| formula | symmetry | system | functional | result |
|---|---|---|---|---|
| h-BN | - | B_{N}-Be_{B}, expt. lattice, Q = 0, spin state S = 1/2, point symmetry ≈ Cs | DD-PBE0 on HSE06 geometries | total spin-up minus spin-down population of the B atoms 0.72 electrons; total spin-up minus spin-down population of the Be atoms 0.09 electrons; total spin-up minus spin-down population of the N atoms 0.19 electrons |
| 4H-SiC | P63mc | B on C's site next to Sc on Si's site, 4H polytype, charge -1, spin 1/2, on the hexagonal site of C and the quasi-cubic site of Si, about Cs symmetry | DD-PBE0 on HSE06 geometries | total spin-up minus spin-down population of the B atoms 0.54 electrons; total spin-up minus spin-down population of the C atoms 0.18 electrons; total spin-up minus spin-down population of the Sc atoms 0.20 electrons; total spin-up minus spin-down population of the Si atoms 0.09 electrons |